Simulation summary

InSe, Zn substituting for In in a sheet, 1 in 24 / r2SCAN (remark: doubtful) / electron affinity 5.49 eV
YBiSSe2 in R3m, two-dimensional crystal, number of layers: 2 / LDA (remark: doubtful) / E_vac − E_VBM 4.62 eV
zinc-blende InP (110) in F-43m, 16.6 Å thick film / PBEsol / E_vac − E_VBM 5.18 eV; vs expt.: ionisation energy 5.77 eV (single crystal, (110) face, 1x1 surface)
Co2ZrSi2 in I4/mmm / MACE-MPA-0 (machine-learned potential) / formation enthalpy -0.81 eV atom⁻¹